First-principles data

With r2SCAN on HSE06 geometries, we obtain for substitutional F on the O site next to a missing O atom in o-HfO2 (Pca2_1, no. 29) (charge 0, spin 1/2, on the O site with 3 Hf at a mean 2.10 Å and the O site with 4 Hf at a mean 2.18 Å, about C1 symmetry, nucleus: Hf with 6 O at 2.06 to 2.22 Å, 3.25 Å from the atom with the most spin) (remark: the electron may be partly the host's own) a spin-up minus spin-down electron count in the atom's Voronoi cell of 0.109 electrons.
Calculations on F on C's site next to Ga on Si's site in 4H-SiC (P63mc) (4H polytype, charge +1, spin 1/2, on the hexagonal site of Si and the quasi-cubic site of C, about C1 symmetry, nucleus: Si with 4 C at 1.87 to 1.90 Å, 2.92 Å from the atom with the most spin) with r2SCAN on HSE06 geometries (remark: this charge is never the stable one) yield a spin-up minus spin-down electron count in the atom's Voronoi cell of 0.022 electrons.